Simulation summary

| compound | symmetry | case | theory | remark | result |
|---|---|---|---|---|---|
| one N atom replacing one O atom in a-InGaZnO4 at a reduced density of 5.53 g/cm³ | - | EF = E_CBM, chemical potentials from ½N2 and ½O2, O site with bonds of 1.90 Å to Ga, 2.02 and 2.12 Å to Zn and 2.11 Å to In before substitution | HISS | a learned potential made the glass; not checked against measurements, and a related check on crystals missed; a single hole may be bound too weakly; one site in one model | formation energy (charge 0) 5.14 eV |
| α-AlF3(01-12) at the hexacoordinated surface site | - | ligand transfer F* + CCl4 → Cl* + CFCl3, which hands Cl to a top Al atom (originally bonded to 6 F), 1.92 nm² supercell | RPBE//r2SCAN+rVV10 | r2SCAN+rVV10 missed its lab check on barriers; a higher saddle may lie on the way; the barrier may be largely the molecule's release from another site; the saddle may be that of another motion | activation barrier (from the adsorbed state) 0.60 eV; transition-state energy (relative to the separated reactants) 0.99 eV; reverse barrier (from an intermediate) 0.57 eV; overall barrier (largest rise from any state to a later one, desorption included) 0.99 eV |
| HBr-mediated Ga–P bond scission in the GaP model cluster Ga(OH)2(H2O)-PH2 in water | - | extra explicit H2O: 3, etchant: 1 mol/L, preassociated, pathway: metal binds incoming ligand first | DLPNO-CCSD(T)/CBS//B3LYP-D4 plus ωB97M-V/SMD solvation | this method missed its lab check; the change with temperature is unreliable; the metal has fewer neighbors than in many solids, so may react far more easily than its film; the metal may hold too few waters; ωB97M-V's barriers on metals are below measured ones | log10 of the Eyring rate per bond in s⁻¹ (80 °C, 1 mol/L of preassociated etchant) 1.7 |
| TiRuP | P-62m | crystal structure from r2SCAN | PBEsol + Boltzmann transport with a constant mean free path | not checked against measurements | transverse orbital magnetoresistance Δρ/ρ (averaged over three axes, with field times mean free path at 100 T nm) 2.5 %; transverse orbital magnetoresistance Δρ/ρ (averaged over three axes, with field times mean free path at 1000 T nm) 61 %; longitudinal orbital magnetoresistance Δρ/ρ (averaged over three axes, with field times mean free path at 100 T nm) 1.2 %; longitudinal orbital magnetoresistance Δρ/ρ (averaged over three axes, with field times mean free path at 1000 T nm) 26 % |
| pristine (10-10) face of GaN | - | ordered monolayer of the thiol C18H38S (R-SH → RS* + H*, R = octadecyl, H* on a surface anion), molecular coverage 3.04 nm⁻², 1 per periodic cell | rev-vdW-DF2 | this kind of calculation missed its lab check; such tilts were far too large | tilt of the tails from the surface normal 57 degrees |
| bare ruthenium(0001) | - | RuO4 adsorbed on a full inhibitor layer of iodoethane (bound by EtI → C2H4* + I* + ½ H2; 2.5 per nm²), surface cell area 1.57 nm² | rev-vdW-DF2//r2SCAN+rVV10 | not checked against measurements; its electronic state is in doubt; the inhibitors move aside, over an unknown barrier | molecular adsorption energy (negative if bound) -2.93 eV |
| 5-layer stack of WSe2 in AbA BcB CaC BcB AbA stacking | - | atomic planes listed from the bottom, A/B/C for anions and a/b/c for cations | rev-vdW-DF2 with spin-orbit coupling | not checked against measurements | valence band maximum relative to the vacuum above (at Γ) -4.960 eV; share of the valence band maximum on layer 1 from the bottom 3 %; share of the valence band maximum on layer 2 from the bottom 24 %; share of the valence band maximum on layer 3 from the bottom 45 %; share of the valence band maximum on layer 4 from the bottom 24 %; share of the valence band maximum on layer 5 from the bottom 3 % |
| Nb-doped InGaZnO4 (R3m, 11.1% of Zn sites substituted, 1.4×10²¹ cm⁻³) | - | Ga/Zn layer-ordered crystal, periodic neutral dopants, pristine r2SCAN cell, no SOC | TASK on r2SCAN geometries | not checked against measurements | band velocity relative to the undoped band's (corrected for the array's band folding, at the Fermi surface) 0.98; spectral weight kept by the unfolded band (at the Fermi surface) 94 %; share of the band on Nb (at the Fermi surface) 3.4 %; share of the band on the replaced atom before doping (at the Fermi surface) 0.8 % |
| MgO | Fm-3m | under (110)[001] shear, all other stress components relaxed | PBEsol | past the first instability in r2SCAN | true shear stress (at 31.5% shear strain) 40.1 GPa; true shear stress (at 33.5% shear strain) 40.4 GPa; true shear stress (at 34.2% shear strain) 40.4 GPa; true shear stress (at 35% shear strain) 40.1 GPa; true shear stress (at 35.9% shear strain) 39.7 GPa; true shear stress (at 36.8% shear strain) 38.6 GPa |
| diamond cubic Si | Fd-3m | Cl on Si's site, in its lowest form at each charge | HSE06 | the spin is unsure | change in formation energy at a hydrostatic volume change of -1.5% (charge +1, Fermi level at the valence band top) 99 meV; change in formation energy at a hydrostatic volume change of +1.5% (charge +1, Fermi level at the valence band top) -102 meV; change in formation energy at -2% biaxial strain in the (001) plane in the most favourable orientation (charge +1, Fermi level at the valence band top) 87 meV; change in formation energy at +2% biaxial strain in the (001) plane in the most favourable orientation (charge +1, Fermi level at the valence band top) -96 meV; change in formation energy at -1% strain under uniaxial stress along [110] in the most favourable orientation (charge +1, Fermi level at the valence band top) 56 meV; change in formation energy at +1% strain under uniaxial stress along [110] in the most favourable orientation (charge +1, Fermi level at the valence band top) -20 meV |
| silicon-rich hydrogenated amorphous silicon nitride (SiN:H) with 13% H (modelled as Si52N56H16) | - | reaction Si-N + H2 → Si-H + H-N of one molecule with one Si-N bond, at one 1.85 Å bond picked for a low transition state, with the attacked Si bonded to 4 N, and the leaving N to 3 Si at angles of 110° and 131° to the bond, in the product | r2SCAN+rVV10 | the glass is a bond-switching model | distance from the attacked Si to the leaving N 2.81 Å; distance from the attacked Si to the molecule's attacking H 1.47 Å; distance from the molecule's attacking H to the transferred H 1.59 Å; distance from the leaving N to the transferred H 1.01 Å |
| non-crystalline HfO2 carrying 6.7 fluorine atoms per nm² of surface | - | surface Hf atom (bonded to 5 O and F, and to N of the adsorbate; 3.3 Å below the adsorbate-free surface's top heavy atom) beside intact adsorbed SiMe3(NMe2), surface coverage 0.84 nm⁻² | HSE06 ΔSCF on r2SCAN+rVV10 geometries | its lab check passed, but had no case like this; one small patch, and a learned potential made the glass; the surface is metastable, as it has a lower form; its calibration, in a metal, may not carry over; less sure for a transition metal in a compound | core-level Hf 4f7/2 binding energy (from the vacuum level of the adsorbate-free surface, calibrated to one measured line) 22.56 eV |
| gaseous trisilylamine (SiH3(NSi2H6)) | - | N atom (bonded to 3 Si), molecule in vacuo | RPBE ΔSCF on r2SCAN+rVV10 geometries | - | core-level N 1s binding energy (from the vacuum level, calibrated to one measured line) 403.80 eV; core-level N 1s binding-energy shift (relative to N bonded to 3 H in gaseous NH3) -1.72 eV |
| the reaction CH3CH2CH2CH* → CH3CH2CH2C* + H* on N/Ti-terminated TiN(100) | - | - | rev-vdW-DF2 | not checked against measurements | reaction energy (each species adsorbed separately) 0.81 eV |
| polar orthorhombic (Pca21) ZrO2 with Cr on 12.5% of the cation sites and compensating vacancies on 3.12% of the O sites | - | stress-free, one quasi-random Zr28Cr4O62 cell, uniform polarization reversal with the polar and spacer layers swapping roles | r2SCAN+rVV10 | not checked against measurements | switching barrier 70.9 meV per formula unit; energy of the reversed state relative to the start, with the dopants left in place 39.1 meV per formula unit; spontaneous polarization (half the charge switched along c) 42.5 μC/cm² |
| gaseous 1,3-diisopropyltriazene (Htriaz) | - | N atom (bonded to N and C), molecule in vacuo | HSE06 ΔSCF on r2SCAN+rVV10 geometries | - | core-level N 1s binding energy (from the vacuum level, calibrated to one measured line) 404.48 eV; core-level N 1s binding-energy shift (relative to N bonded to 3 H in gaseous NH3) -1.04 eV |
| reaction of the GeO2 model cluster Ge(OH)3-OGe(OH)3 with two molecules of HF in water that breaks the Ge–O bond | - | with 3 extra water molecules treated explicitly, 1 mol L⁻¹ preassembled etchant, via an associative pathway | ωB97M-V/SMD//B3LYP-D4 | this method missed its lab check | Gibbs energy barrier at 25 °C (largest rise from the reactants or any minimum reached first) 35.3 kJ/mol; log10 of the Eyring rate per bond in s⁻¹ (25 °C, 1 mol/L of preassociated etchant) 6.6 |
| hcp Co | P63/mmc | Cr on Co's site | RPBE | this method missed its lab check | lowest principal value of the elastic dipole (positive if it expands the crystal) -0.8 eV; middle principal value of the elastic dipole (positive if it expands the crystal) 1.2 eV; highest principal value of the elastic dipole (positive if it expands the crystal) 1.2 eV |
| Pca2₁ ZrO2 with 3.12% Ca on cation sites, compensated by vacancies on 1.56% of O sites | - | (111) film with εxx = εyy = -1% in the film plane, one quasirandom Zr31CaO63 supercell, monodomain, index 1 for the long axis, index 3 for the polarization direction relative to fluorite | PBEsol | not checked against measurements | piezoelectric constant e33 -1.61 C/m²; piezoelectric constant e31 -1.05 C/m²; piezoelectric constant e32 -1.79 C/m²; piezoelectric constant e15 -0.16 C/m²; piezoelectric constant e24 0.73 C/m² |
| gas-phase reaction S(NEt2)2 → SH(NEt2) + EtN=CHMe | - | - | r2SCAN-D4//PBE0-D3(BJ) | not checked against measurements | reaction enthalpy at 298 K 35.3 kJ/mol |
| Lu-Ta co-doped m-HfO2 (P21/c), 3.12 cat% Lu and 3.12 cat% Ta | - | stress-free, Hf30LuTaO64 SQS supercell, one configuration | HSE06 | not checked against measurements | calculated band gap (counting any defect levels) 5.25 eV |
| Lu-doped InGaZnO4 (R3m, 25% of In sites substituted, 3.1×10²¹ cm⁻³) | - | Ga/Zn layer-ordered crystal, periodic neutral dopants, pristine r2SCAN cell, no SOC | LAK on r2SCAN geometries | not checked against measurements | dopant scattering potential for electrons (rms matrix element times cell volume, between states 1.12 Å⁻¹ apart and 2.69 eV from the band edge) 11 eV Å³ |
| isolated neutral Pd–Os diatomic system | - | lowest-energy electronic solution found, vs. two non-interacting atoms | scalar-relativistic PBE0 | not checked against measurements | interaction energy (0.9 Å apart) 409.1 eV; interaction energy (1 Å apart) 246.4 eV |
| non-crystalline SiO2 with an areal fluorine density of 4.1 atoms nm⁻² | - | reaction HfCl4 → HfCl3* + Cl* (opening one of the surface's Si-O bonds), surface cell area 1.45 nm² | r2SCAN+rVV10 | one patch of a glass that a learned potential made; the slab has a lower form | Bader charge of the reacting Si atom at the transition state 3.28 e; Bader charge of the reacting O atom at the transition state -1.51 e; Bader charge of the reacting Hf atom at the transition state 2.49 e; Bader charge of the reacting Cl atom at the transition state -0.74 e |
| amorphous Ta2O5 with 4.7 OH per nm² | - | reaction O-H* + TiCl4 → O-TiCl3* + HCl (first ligand exchange), 1.27 nm² cell | transition-state theory on r2SCAN+rVV10 | this method missed its lab check on barriers; a lower path may exist; one patch of a glass that a learned potential made | log10 of the rate constant of crossing the barrier in s⁻¹ (from the adsorbed state, 100 °C) 5.5; log10 of the rate constant of crossing the barrier in s⁻¹ (from the adsorbed state, 200 °C) 7.2; log10 of the rate constant of crossing the barrier in s⁻¹ (from the adsorbed state, 300 °C) 8.2; log10 of the rate constant of crossing the barrier in s⁻¹ (from the adsorbed state, 400 °C) 9.0 |
| w-AlN | - | P dopant on an Al site (P(Al)), lowest-energy configuration for each charge state | r2SCAN | not checked against measurements | relaxation volume (charge -2, Fermi level at the valence band top) 11.5 Å³; relaxation volume (charge -2, Fermi level at the conduction band bottom) -2.0 Å³; slope of the formation energy with tensile biaxial strain in the (001) plane (charge -2, Fermi level at the valence band top) -313 meV/%; slope of the formation energy with tensile strain under uniaxial stress along [100] (charge -2, Fermi level at the valence band top, minimum over orientations) -145 meV/%; slope of the formation energy with tensile strain under uniaxial stress along [100] (charge -2, Fermi level at the valence band top, maximum over orientations) -45 meV/% |
| an O vacancy near the interface of amorphous SiO2 on amorphous InGaZnO4 (model 2) | - | 6.4 Å into the amorphous InGaZnO4 from interface 2, total charge +1, reaction: H in the O vacancy → the vacancy + H on a nearby anion | r2SCAN | one path at one site in one model; only H's modes are counted; not checked against measurements | zero-point correction to the forward barrier (with hydrogen) -0.032 eV; zero-point correction to the forward barrier (with deuterium) -0.023 eV; zero-point correction to the reverse barrier (with hydrogen) -0.167 eV; zero-point correction to the reverse barrier (with deuterium) -0.118 eV; zero-point correction to the reaction energy (with hydrogen) 0.135 eV; zero-point correction to the reaction energy (with deuterium) 0.095 eV |
| fluorite-type CoSi2 | Fm-3m | single-crystalline, (001) top surface, I ∥ [110], specularity parameter p = 0 at all surfaces | r2SCAN + a Boltzmann size-effect model | not checked against measurements; its bulk resistivity comes from a calculation that missed its lab check | thin-film resistivity at 295 K (5 nm thick) 17.0 μΩ cm; thin-film resistivity at 295 K (10 nm thick) 13.0 μΩ cm; thin-film resistivity at 295 K (20 nm thick) 10.9 μΩ cm |
| beta-Si3N4 | P63/m | defect pair of a missing N atom and antisite Si on the N sublattice (V(N)–Si(N)), charge -3, spin 1/2, on the N site with 3 Si at a mean 1.74 Å and the N site with 3 Si at a mean 1.74 Å, about C1 symmetry, nucleus: Si with 3 N at 1.85 to 1.90 Å and 1 Si at 2.34 Å, with the most spin | PBEsol on HSE06 geometries | - | net spin on the atom (in its Voronoi cell) 0.201 electrons |
| gaseous AsCl2(OtBu) | - | name: (tert-butoxy)dichloroarsine | ωB97X-D3(BJ) | - | Hirshfeld charge on the As atom 0.41 e; Hirshfeld charge on each Cl atom -0.15 e; Hirshfeld charge on the tert-butoxo ligand -0.11 e |
| initially bare Ni(100), after adsorbing 8.3 N per nm² | - | reaction 1/2 N2(g) → N(surface), 0.96 nm² cell | r2SCAN+rVV10 | this method missed its lab check; its electronic state is in doubt | mean reaction energy (from zero up to this coverage) -1.03 eV; mean reaction energy (from 4.2 per nm² up to this coverage) -0.87 eV |
| SiO2 on Si0.5Ge0.5(001) strained to Si | - | Si dangling bond (backed by two Si and one Ge, a centre of the Pb family) near the interface, 0.9 Å into the Si0.5Ge0.5 from interface 1 | HSE06 | one site in one model; this method missed its lab check | isotropic Si-29 hyperfine coupling of the atom with the most spin (charge state 0) -287.2 MHz |